First-principles data

| Crystal | Theory | z_min(upper-layer nuclei) − z_max(lower-layer nuclei) [Å] |
|---|---|---|
| bilayer V2NiSe4 | r2SCAN+rVV10 | 3.039 |
| bilayer Mg3Si2O5(OH)4 | r2SCAN+rVV10 | 2.111 |